seligmannite CuPbAsS3, phosphorus on the sulfur site (P(S)) (site 3 of 4), site fraction 1/12 | DFT-r2SCAN | lattice constant a 7.520 Å | lattice constant b 8.129 Å | lattice constant c 9.091 Å | mean distance from the doped site to its 2 nearest neighbours 2.308 Å | change in volume per atom 0.042 %
YNbN2 (space group P63/mmc), Zr substituting for Nb, 1 in 8 | DFT-r2SCAN | density of states within about 0.4 eV of the Fermi level 0.130 states/eV per atom